Calculations on the initial uptake of MoCl5 with no inhibitor on clean (001) surface of C54-phase TiSi₂ compared with an amorphous SiO₂ surface bearing 4.1 OH/nm² (precursor partial pressure 10 Pa) with transition-state theory on rev-vdW-DF2//r2SCAN+rVV10 (no better than guessing on published processes) (remark: this method missed its lab check on sticking probabilities; first steps on ideal surfaces, not a film's selectivity; one patch of a glass that a learned potential made; the slab has a lower form; this approach missed its lab check on selectivity; uptake on SiO2 may be too low; uptake on TiSi2(001) may be too high) yield a log₁₀ of the uptake selectivity ratio, TiSi₂(001) over SiO₂, at 250 °C of 2.0, a log₁₀ of the uptake selectivity ratio, TiSi₂(001) over SiO₂, at 400 °C of 2.5 and a log₁₀ of the uptake selectivity ratio, TiSi₂(001) over SiO₂, at 550 °C of 2.8.